DFT results

1. Ca2Y3Au4 in I4/mmm, (001) surface: r²SCAN+rVV10 work function 3.2 eV
2. C in Si(001) at +2.4% strain under Sb at Δμ = −0.48 eV: DFT-r2SCAN surface energy 0.770 J/m², clearing potential -1.13 eV, mean surface stress 0.0793 N/m, distance to a phase boundary 0.61 eV
3. equimolar monolayer of CF3, hydrogen and phosphorus on the silicon (111) surface under a strain of +0.5%: DFT-HSE06 ionisation potential 6.26 eV, electron affinity 5.17 eV
4. strained hexagonal BN (ε = (−1, −1)%) with C impurities at (0,0), (0,1) and (1,1) on the boron sublattice and at (0,0), (1,0) and (1,1) on the nitrogen sublattice: PBE Huang-Rhys factor S 1.64, Stark dipole 12.0 D, triplet above the ground state 1.50 eV